First-principles data

Formula & Space group & Theory & Remark & Magnetic moment [μ_B/atom] \\
\hline
IrSbTe4 & P63/mmc & r2SCAN+rVV10 & - & 0.00 \\
Hf5ZrNb2Mn11 & Pm & r2SCAN & the magnetic order is undecided & 0.09 \\
Fe2CH4S3 & Cmcm & r2SCAN+rVV10 & - & 0.00 \\
SrNi4O8 & R-3m & r2SCAN+U & - & 0.00 \\
NiSiO4 & Cm & r2SCAN+U & - & 0.14 \\
silicon dioxide & P2/m & r2SCAN & - & 0.00 \\
HfTiCr2Mn2 & Imm2 & r2SCAN & the magnetic order is undecided & 0.01 \\
Zr3O & Cmc2_1 & PBEsol & - & 0.00 \\
Cu3TaO4 & C2/c & r2SCAN & - & 0.00 \\
Ba3Ni3As4 & C2/m & r2SCAN & the magnetic order is undecided & 0.02 \\
NaAuF2 & R-3m & r2SCAN & - & 0.00 \\
V2SiO6 & Cm & r2SCAN+U & - & 0.00 \\
Mo4C & P-3m1 & r2SCAN & - & 0.00 \\
CsAuHg & P2_1/c & r2SCAN & - & 0.00 \\
NiCuAuSe & Cmmm & r2SCAN+rVV10 & - & 0.00 \\
CaAgSF & P4/nmm & r2SCAN & - & 0.00 \\
Y2Cr2S5 & P2_1 & r2SCAN+rVV10 & - & 0.00 \\
La2PdAg2Bi4 & Amm2 & r2SCAN+rVV10 & - & 0.00 \\
Y2FeRuO7 & Imma & r2SCAN+U & - & 0.18 \\
Co2GeTe5 & Pnnm & r2SCAN+rVV10 & - & 0.26 \\
Nb2Cr4C3 & C2/m & r2SCAN & - & 0.00 \\
ferric phosphate & C222_1 & r2SCAN & - & 0.00 \\
Ca4O3 & P4/mmm & r2SCAN & the magnetic order is undecided & 0.02 \\
CaNbO3 & Pnma & PBEsol & - & 0.00 \\